DFT results

Crystal & Symmetry & Theory & Formation energy per atom [eV atom⁻¹] \\
\hline
YAgSSe & R-3m & r2SCAN+SOC & -1.47 \\